Simulation summary

| compound | space group | method | remark | formation energy [eV per atom] |
|---|---|---|---|---|
| MnIr2Si | #225 | OFR2 | - | -0.39 |
| ordered Zn0.5Hg0.5S0.5Se0.5 | #10 | rSCAN | doubtful: it includes the strain energy of another functional's geometry | -0.29 |
| CoRuAs | #216 | WC | - | 0.01 |
| CI3F3Si | #12 | r²SCAN+SOC | doubtful: it includes the strain energy of another functional's geometry | -1.18 |
| Zr12Al5InN6 | #189 | r²SCAN | - | -1.23 |
| MnPt10 | #12 | PET-OMat-S (machine-learned potential) | - | -0.14 |
| CaAgBi | #194 | AM05 | - | -0.52 |
| HfPdCoGa | #216 | HSE06 | - | -0.77 |
| ReSSe | Cm | r²SCAN+D3(BJ) | - | -0.36 |
| Fe6Co3PdNi2 | #123 | SevenNet-0 (machine-learned potential) | - | -0.03 |
| Tl2MgH4 | I4/mmm | MACE-MPA-0 (machine-learned potential) | - | 0.11 |
| MgY2SnO6 | #187 | PBEsol | - | -2.85 |
| SrNi2Sb2 | #139 | HSE06 | doubtful: it includes the strain energy of another functional's geometry | -0.62 |
| MnFe3Pb4 | #146 | LDA | doubtful: it includes the strain energy of another functional's geometry | 0.70 |
| Ir5CuAl4 | #123 | PBEsol | - | -0.70 |
| Ag2PdHg2Cl8 | #12 | HSE06 | doubtful: it includes the strain energy of another functional's geometry | -0.65 |